Relaxed structures from a DFT study of P substituting for Ru at the coincidence interface of RuAl(110) with N-terminated TiN(111)

They can include metastable forms and reference structures, such as a clean host or a free molecule. Learned potentials proposed many of the starting structures, and made any amorphous part.

A slab (Al78N84PRu77Ti63), relaxed in r2SCAN with the first 68 atoms held:
303
Lattice="-2.9827 8.4365 0 -17.8964 -4.2182 0 0 0 32.23" pbc="T T F"
Ti -1.321 0.802 12.336
Ti -6.276 -0.769 12.412
Ti -9.238 -0.168 12.442
Ti -15.205 1.019 12.412
Ti -4.257 1.421 12.355
Ti -18.213 1.636 12.414
Ti -8.235 4.855 12.425
Ti -11.225 5.445 12.398
Ti -3.301 6.458 12.401
Ti -11.24 -2.417 12.469
Ti -17.233 -1.185 12.519
Ti -12.188 0.432 12.473
Ti -7.21 2.055 12.483
Ti -10.185 2.658 12.524
Ti -13.209 3.204 12.53
Ti -16.2 3.789 12.487
Ti -5.223 4.242 12.515
Ti -19.212 4.401 12.464
Ti -6.272 7.06 12.455
Ti -14.247 -1.791 12.582
Ti -2.273 3.633 12.556
N -3.921 3.05 13.396
N -17.866 3.3 13.392
N -6.909 3.782 13.394
N -1.998 5.39 13.387
N -2.969 8.17 13.4
N -2.942 0.342 13.499
N -0.981 2.365 13.473
N -14.887 2.618 13.476
N -9.933 4.431 13.505
N -4.916 5.973 13.455
N -12.853 -2.908 13.636
N -15.898 -2.361 13.563
N -10.828 -0.698 13.597
N -16.986 0.495 13.564
N -5.899 0.877 13.577
N -8.864 1.602 13.601
N -11.845 2.06 13.577
N -12.892 4.904 13.593
N -7.933 -1.406 13.687
N -13.88 -0.031 13.684
N -7.905 6.545 13.69
Ru -12.301 -0.96 15.003
Ru -15.267 -0.964 15.062
Ru -9.402 -0.799 15.101
Ru -6.415 -0.804 15.058
Al -1.974 1.276 15.077
Ru -9.4 3.31 15.141
Ru -12.399 3.364 15.148
Al -10.833 5.459 15.139
Al -16.813 -3.007 15.232
Ru -18.279 -0.886 15.155
Al -13.861 1.266 15.199
Al -10.934 1.277 15.225
Ru -6.46 3.392 15.242
Ru -6.472 7.604 15.171
Al -13.825 -3.034 15.338
Al -16.813 1.253 15.299
Al -7.927 1.266 15.298
Al -4.974 1.277 15.258
Ru -18.278 3.332 15.291
Ru -3.528 3.348 15.3
Ru -15.349 3.351 15.258
Al -13.794 5.417 15.286
Al -1.943 5.439 15.27
Al -7.901 5.463 15.307
Al -4.966 5.511 15.307
Ru -3.383 7.598 15.253
N -15.862 -2.291 6.54
N -7.933 -1.292 6.541
N -2.956 0.321 6.5
N -16.857 0.518 6.537
N -5.948 0.921 6.52
N -8.925 1.519 6.55
N -0.954 2.533 6.512
N -3.948 3.134 6.51
N -17.85 3.335 6.534
N -6.937 3.728 6.523
N -9.92 4.326 6.541
N -1.95 5.341 6.513
N -4.942 5.941 6.506
N -7.933 6.54 6.517
N -2.943 8.158 6.506
N -12.888 -2.898 6.559
N -10.907 -0.689 6.56
N -13.879 -0.087 6.559
N -11.898 2.117 6.563
N -14.872 2.725 6.558
N -12.898 4.931 6.558
Ti -2.617 2.022 7.247
Ti -4.607 7.643 7.237
Ti -14.542 -3.407 7.305
Ti -17.524 -2.799 7.264
Ti -9.581 -1.805 7.302
Ti -12.555 -1.201 7.317
Ti -15.535 -0.594 7.3
Ti -4.616 -0.192 7.252
Ti -18.522 0.012 7.269
Ti -7.596 0.407 7.294
Ti -10.57 1.007 7.322
Ti -13.548 1.609 7.317
Ti -16.531 2.217 7.289
Ti -5.604 2.622 7.268
Ti -19.515 2.822 7.255
Ti -8.588 3.219 7.293
Ti -11.57 3.818 7.309
Ti -14.55 4.423 7.316
Ti -3.614 4.832 7.263
Ti -6.6 5.428 7.265
Ti -9.584 6.028 7.278
N -17.191 -1.181 8.83
N -6.275 -0.77 8.814
N -9.256 -0.168 8.844
N -1.297 0.831 8.792
N -4.285 1.433 8.797
N -18.181 1.627 8.824
N -7.264 2.037 8.829
N -2.278 3.647 8.799
N -16.194 3.843 8.845
N -5.276 4.248 8.796
N -19.182 4.445 8.815
N -8.261 4.843 8.814
N -11.241 5.444 8.837
N -3.276 6.45 8.797
N -6.273 7.054 8.796
N -11.236 -2.387 8.858
N -14.208 -1.79 8.858
N -12.23 0.42 8.86
N -15.201 1.017 8.852
N -10.243 2.634 8.852
N -13.215 3.235 8.858
Ti -2.968 0.286 9.872
Ti -16.839 0.49 9.936
Ti -5.959 0.901 9.931
Ti -0.97 2.51 9.912
Ti -3.957 3.105 9.932
Ti -17.835 3.295 9.937
Ti -9.91 4.327 9.944
Ti -1.953 5.312 9.923
Ti -4.971 5.923 9.925
Ti -7.962 6.53 9.937
Ti -2.923 8.119 9.873
Ti -12.879 -2.907 9.996
Ti -15.856 -2.312 9.978
Ti -7.938 -1.312 9.962
Ti -10.869 -0.714 9.985
Ti -13.838 -0.125 9.979
Ti -8.911 1.514 9.996
Ti -11.892 2.108 9.993
Ti -14.867 2.703 9.969
Ti -6.926 3.719 9.95
Ti -12.897 4.932 9.97
N -17.524 -2.856 11.131
N -2.616 1.968 11.119
N -19.529 2.788 11.119
N -3.614 4.775 11.133
N -6.596 5.405 11.148
N -4.628 7.589 11.108
N -9.574 -1.838 11.206
N -12.56 -1.253 11.249
N -15.541 -0.674 11.23
N -4.615 -0.252 11.157
N -18.524 -0.066 11.171
N -7.584 0.371 11.21
N -10.566 0.978 11.226
N -13.549 1.544 11.21
N -16.536 2.159 11.172
N -5.601 2.583 11.156
N -8.591 3.196 11.189
N -11.568 3.767 11.205
N -14.531 4.357 11.218
N -17.51 4.993 11.196
N -9.571 6.003 11.164
Ru -15.32 1.202 17.249
Ru -12.37 1.203 17.229
Ru -0.471 1.229 17.231
Ru -3.418 1.259 17.248
Ru -9.42 5.466 17.229
Ru -15.367 -2.993 17.281
Al -16.83 -0.887 17.312
Al -13.865 -0.891 17.309
Al -10.889 -0.875 17.329
Al -7.872 -0.867 17.347
Al -4.927 -0.863 17.341
Ru -18.329 1.229 17.274
Ru -9.406 1.206 17.28
Ru -6.417 1.233 17.294
Al -13.822 3.341 17.316
Al -10.876 3.336 17.274
Al -7.936 3.34 17.344
Al -1.893 3.35 17.336
Ru -3.436 5.449 17.285
Ru -15.323 5.47 17.299
Ru -12.339 5.484 17.254
Ru -6.437 5.46 17.32
Al -4.968 7.563 17.327
Al -19.857 3.336 17.374
Al -16.819 3.339 17.386
Al -4.947 3.352 17.417
Al -16.864 -2.988 19.383
Al -13.866 -2.99 19.402
Ru -18.332 -0.877 19.416
Ru -15.354 -0.878 19.401
Ru -12.373 -0.875 19.413
Ru -9.388 -0.874 19.428
Ru -6.407 -0.871 19.431
Al -16.836 1.235 19.4
Al -13.858 1.233 19.4
Al -10.89 1.23 19.401
Al -7.905 1.233 19.42
Al -4.905 1.239 19.414
Al -1.947 1.235 19.373
Ru -18.341 3.344 19.431
Ru -15.335 3.342 19.418
Ru -12.356 3.34 19.39
Ru -9.408 3.34 19.406
Ru -6.429 3.337 19.449
Ru -3.416 3.34 19.441
Al -13.826 5.449 19.397
Al -4.923 5.447 19.42
Al -10.879 5.455 19.413
Al -7.931 5.45 19.41
Al -1.928 5.454 19.415
Ru -6.417 7.563 19.429
Ru -3.444 7.562 19.425
Ru -15.36 -2.987 21.512
Al -16.842 -0.877 21.524
Al -13.873 -0.877 21.518
Al -10.88 -0.867 21.526
Al -7.902 -0.873 21.536
Al -4.918 -0.872 21.54
Ru -18.328 1.244 21.535
Ru -15.357 1.221 21.531
Ru -12.373 1.232 21.522
Ru -9.391 1.235 21.53
Ru -6.404 1.234 21.547
Ru -3.415 1.237 21.548
Ru -0.476 1.229 21.487
Al -19.829 3.338 21.521
Al -16.841 3.341 21.519
Al -13.857 3.331 21.517
Al -10.89 3.342 21.521
Al -7.918 3.342 21.531
Al -4.916 3.342 21.533
Al -1.922 3.356 21.535
Ru -6.424 5.446 21.531
Ru -3.428 5.449 21.529
Ru -15.322 5.456 21.488
Ru -12.376 5.452 21.549
Ru -9.401 5.454 21.546
Al -4.925 7.55 21.533
Al -16.926 -2.988 23.5
Al -13.786 -2.981 23.496
Ru -18.321 -0.881 23.627
Ru -12.385 -0.867 23.619
Ru -9.401 -0.871 23.627
Ru -6.41 -0.873 23.63
Al -19.813 1.23 23.627
Al -16.845 1.232 23.647
Al -13.878 1.235 23.627
Al -10.885 1.242 23.622
Al -7.907 1.232 23.647
Ru -15.369 3.345 23.621
Ru -12.38 3.348 23.619
Ru -9.396 3.348 23.624
Ru -6.414 3.337 23.624
Ru -3.42 3.338 23.625
Al -4.921 5.443 23.621
Ru -3.414 7.549 23.622
Ru -6.401 7.557 23.628
Ru -15.352 -0.954 23.682
Al -4.903 1.228 23.665
Al -1.9 1.228 23.675
Ru -18.34 3.419 23.681
Al -13.897 5.456 23.67
Al -10.897 5.458 23.668
Al -7.902 5.454 23.65
P -15.353 -2.987 25.528
Ru -18.126 -2.991 25.743
Al -10.931 -0.888 25.708
Al -7.922 -0.876 25.715
Al -4.898 -0.877 25.715
Al -16.858 -0.751 25.719
Al -13.806 -0.741 25.706
Ru -18.374 1.219 25.744
Ru -9.418 1.236 25.726
Ru -6.412 1.216 25.738
Ru -3.377 1.216 25.747
Ru -15.316 1.25 25.744
Ru -12.35 1.3 25.72
Al -19.888 3.205 25.707
Al -16.835 3.217 25.716
Al -7.904 3.34 25.712
Al -4.925 3.292 25.71
Al -1.902 3.289 25.717
Al -13.895 3.398 25.713
Al -10.881 3.391 25.709
Ru -6.386 5.442 25.725
Ru -3.452 5.383 25.717
Ru -15.572 5.454 25.739
Ru -12.426 5.47 25.747
Ru -9.392 5.468 25.743
Al -4.873 7.57 25.709

A slab (Al78N84PRu77Ti63), relaxed in r2SCAN with the first 68 atoms held:
303
Lattice="-2.9827 8.4365 0 -17.8964 -4.2182 0 0 0 32.23" pbc="T T F"
Ti -1.321 0.802 12.336
Ti -6.276 -0.769 12.412
Ti -9.238 -0.168 12.442
Ti -15.205 1.019 12.412
Ti -4.257 1.421 12.355
Ti -18.213 1.636 12.414
Ti -8.235 4.855 12.425
Ti -11.225 5.445 12.398
Ti -3.301 6.458 12.401
Ti -11.24 -2.417 12.469
Ti -17.233 -1.185 12.519
Ti -12.188 0.432 12.473
Ti -7.21 2.055 12.483
Ti -10.185 2.658 12.524
Ti -13.209 3.204 12.53
Ti -16.2 3.789 12.487
Ti -5.223 4.242 12.515
Ti -19.212 4.401 12.464
Ti -6.272 7.06 12.455
Ti -14.247 -1.791 12.582
Ti -2.273 3.633 12.556
N -3.921 3.05 13.396
N -17.866 3.3 13.392
N -6.909 3.782 13.394
N -1.998 5.39 13.387
N -2.969 8.17 13.4
N -2.942 0.342 13.499
N -0.981 2.365 13.473
N -14.887 2.618 13.476
N -9.933 4.431 13.505
N -4.916 5.973 13.455
N -12.853 -2.908 13.636
N -15.898 -2.361 13.563
N -10.828 -0.698 13.597
N -16.986 0.495 13.564
N -5.899 0.877 13.577
N -8.864 1.602 13.601
N -11.845 2.06 13.577
N -12.892 4.904 13.593
N -7.933 -1.406 13.687
N -13.88 -0.031 13.684
N -7.905 6.545 13.69
Ru -12.301 -0.96 15.003
Ru -15.267 -0.964 15.062
Ru -9.402 -0.799 15.101
Ru -6.415 -0.804 15.058
Al -1.974 1.276 15.077
Ru -9.4 3.31 15.141
Ru -12.399 3.364 15.148
Al -10.833 5.459 15.139
Al -16.813 -3.007 15.232
Ru -18.279 -0.886 15.155
Al -13.861 1.266 15.199
Al -10.934 1.277 15.225
Ru -6.46 3.392 15.242
Ru -6.472 7.604 15.171
Al -13.825 -3.034 15.338
Al -16.813 1.253 15.299
Al -7.927 1.266 15.298
Al -4.974 1.277 15.258
Ru -18.278 3.332 15.291
Ru -3.528 3.348 15.3
Ru -15.349 3.351 15.258
Al -13.794 5.417 15.286
Al -1.943 5.439 15.27
Al -7.901 5.463 15.307
Al -4.966 5.511 15.307
Ru -3.383 7.598 15.253
P -10.251 2.648 5.607
N -9.089 1.641 6.45
N -12.883 -2.908 6.549
N -15.855 -2.288 6.535
N -7.931 -1.3 6.513
N -13.851 -0.068 6.538
N -2.98 0.305 6.502
N -16.849 0.512 6.529
N -5.988 0.912 6.5
N -11.697 2.166 6.464
N -0.957 2.525 6.509
N -14.836 2.706 6.542
N -3.955 3.125 6.507
N -17.841 3.322 6.53
N -9.953 4.139 6.46
N -1.95 5.334 6.51
N -4.948 5.934 6.504
N -7.97 6.509 6.503
N -2.944 8.152 6.504
N -10.9 -0.685 6.606
N -6.956 3.714 6.571
N -12.88 4.907 6.601
Ti -7.608 0.406 7.247
Ti -4.605 7.644 7.241
Ti -14.552 -3.418 7.308
Ti -17.521 -2.802 7.267
Ti -9.581 -1.815 7.34
Ti -12.577 -1.227 7.34
Ti -15.53 -0.592 7.299
Ti -4.633 -0.205 7.255
Ti -18.521 0.004 7.275
Ti -13.52 1.61 7.268
Ti -2.614 2.01 7.253
Ti -16.526 2.205 7.291
Ti -5.576 2.612 7.295
Ti -19.514 2.816 7.259
Ti -14.577 4.415 7.342
Ti -3.605 4.828 7.272
Ti -6.58 5.441 7.287
Ti -9.592 6.003 7.254
Ti -8.468 3.235 7.52
Ti -11.667 3.876 7.544
Ti -10.595 0.878 7.578
N -14.193 -1.787 8.832
N -17.182 -1.181 8.814
N -6.299 -0.78 8.75
N -9.252 -0.164 8.806
N -12.221 0.435 8.83
N -1.302 0.828 8.777
N -15.179 1.02 8.818
N -4.307 1.429 8.771
N -18.17 1.625 8.808
N -7.295 2.028 8.794
N -13.19 3.218 8.827
N -2.279 3.644 8.784
N -16.175 3.838 8.821
N -5.28 4.244 8.788
N -19.176 4.444 8.8
N -8.289 4.847 8.794
N -11.231 5.446 8.805
N -3.278 6.448 8.784
N -6.291 7.046 8.772
N -11.237 -2.395 8.854
N -10.242 2.629 8.917
Ti -2.971 0.279 9.88
Ti -16.824 0.491 9.935
Ti -5.97 0.891 9.924
Ti -0.97 2.507 9.914
Ti -3.95 3.104 9.936
Ti -17.83 3.291 9.94
Ti -1.941 5.311 9.928
Ti -4.962 5.923 9.93
Ti -7.971 6.532 9.934
Ti -2.92 8.117 9.874
Ti -12.881 -2.909 10.003
Ti -15.857 -2.31 9.979
Ti -7.958 -1.315 9.962
Ti -10.886 -0.743 10.04
Ti -13.831 -0.124 9.983
Ti -8.917 1.514 10.049
Ti -14.852 2.701 9.968
Ti -6.896 3.722 9.996
Ti -9.907 4.316 10.007
Ti -12.918 4.946 10.018
Ti -11.884 2.1 10.052
N -17.52 -2.857 11.124
N -2.617 1.967 11.114
N -19.526 2.787 11.115
N -3.613 4.774 11.129
N -6.594 5.411 11.149
N -4.629 7.59 11.104
N -9.572 -1.842 11.228
N -15.538 -0.676 11.225
N -4.619 -0.252 11.15
N -18.521 -0.065 11.164
N -7.581 0.367 11.213
N -10.566 0.972 11.247
N -13.552 1.542 11.217
N -16.534 2.157 11.167
N -5.601 2.577 11.156
N -8.584 3.197 11.205
N -11.572 3.77 11.222
N -14.536 4.351 11.225
N -17.509 4.991 11.189
N -9.571 6.009 11.171
N -12.564 -1.257 11.257
Ru -12.372 1.199 17.228
Ru -0.468 1.231 17.236
Ru -3.414 1.258 17.247
Ru -9.419 5.464 17.226
Ru -15.367 -2.993 17.287
Al -16.831 -0.888 17.318
Al -13.866 -0.894 17.312
Al -10.893 -0.88 17.328
Al -7.874 -0.871 17.344
Al -4.926 -0.864 17.339
Ru -18.328 1.23 17.278
Ru -15.321 1.2 17.252
Ru -9.408 1.2 17.276
Ru -6.419 1.231 17.288
Al -13.825 3.34 17.317
Al -10.877 3.333 17.271
Al -7.938 3.338 17.34
Al -1.89 3.349 17.337
Ru -3.435 5.448 17.285
Ru -15.326 5.465 17.303
Ru -12.343 5.481 17.253
Ru -6.436 5.46 17.317
Al -4.965 7.563 17.327
Al -19.858 3.337 17.375
Al -16.82 3.338 17.389
Al -4.947 3.352 17.413
Al -16.86 -2.988 19.399
Al -13.869 -2.995 19.419
Ru -18.332 -0.877 19.426
Ru -15.352 -0.884 19.409
Ru -12.377 -0.883 19.418
Ru -9.393 -0.881 19.423
Ru -6.407 -0.874 19.422
Al -16.837 1.232 19.402
Al -13.857 1.229 19.398
Al -10.891 1.225 19.398
Al -7.911 1.228 19.413
Al -4.909 1.238 19.398
Al -1.936 1.236 19.384
Ru -18.344 3.346 19.439
Ru -15.339 3.335 19.426
Ru -12.358 3.334 19.385
Ru -9.408 3.335 19.4
Ru -6.431 3.335 19.442
Ru -3.416 3.34 19.435
Al -13.841 5.442 19.407
Al -7.929 5.448 19.404
Al -4.923 5.447 19.416
Al -10.876 5.45 19.398
Al -1.93 5.454 19.413
Ru -6.414 7.563 19.424
Ru -3.441 7.565 19.431
Al -16.836 -0.883 21.537
Al -13.876 -0.888 21.535
Al -10.879 -0.883 21.523
Al -7.899 -0.879 21.524
Al -4.923 -0.877 21.528
Ru -18.333 1.227 21.527
Ru -15.353 1.229 21.523
Ru -12.374 1.222 21.521
Ru -9.394 1.226 21.526
Ru -6.409 1.232 21.53
Ru -3.431 1.235 21.523
Ru -0.451 1.23 21.518
Al -19.828 3.34 21.537
Al -16.848 3.339 21.531
Al -13.847 3.332 21.512
Al -10.887 3.333 21.513
Al -7.919 3.338 21.523
Al -4.921 3.343 21.523
Al -1.933 3.345 21.53
Ru -15.348 5.445 21.52
Ru -12.364 5.445 21.524
Ru -9.398 5.448 21.53
Ru -6.422 5.447 21.527
Ru -3.429 5.451 21.527
Al -4.928 7.557 21.53
Ru -15.361 -2.992 21.559
Al -16.872 -2.987 23.626
Al -13.843 -2.994 23.622
Ru -18.345 -0.884 23.615
Ru -12.367 -0.89 23.613
Ru -9.384 -0.88 23.619
Ru -6.411 -0.879 23.621
Al -16.845 1.227 23.638
Al -13.851 1.227 23.632
Al -10.883 1.223 23.626
Al -7.9 1.229 23.632
Al -4.921 1.229 23.639
Al -1.946 1.231 23.618
Ru -15.346 3.338 23.608
Ru -12.365 3.335 23.615
Ru -9.396 3.333 23.616
Ru -6.416 3.34 23.616
Ru -3.438 3.34 23.621
Al -13.852 5.443 23.616
Al -10.883 5.446 23.642
Al -7.91 5.446 23.636
Al -1.946 5.445 23.631
Al -4.925 5.451 23.625
Ru -6.42 7.556 23.62
Ru -3.435 7.563 23.614
Ru -15.354 -0.895 23.684
Ru -18.341 3.348 23.682
Al -10.866 -0.866 25.698
Al -7.904 -0.885 25.708
Al -4.918 -0.881 25.708
Al -16.923 -0.827 25.693
Al -13.787 -0.847 25.692
Ru -15.336 1.188 25.728
Ru -12.344 1.239 25.734
Ru -9.388 1.232 25.725
Ru -6.41 1.224 25.731
Ru -3.418 1.232 25.729
Ru -0.488 1.233 25.702
Ru -18.358 1.273 25.727
Al -19.912 3.302 25.692
Al -16.771 3.285 25.689
Al -13.854 3.305 25.698
Al -10.876 3.35 25.706
Al -7.904 3.335 25.705
Al -4.93 3.322 25.706
Al -1.945 3.371 25.702
Ru -15.316 5.439 25.698
Ru -12.385 5.442 25.73
Ru -9.396 5.448 25.735
Ru -6.418 5.435 25.724
Ru -3.459 5.432 25.73
Al -4.939 7.536 25.699
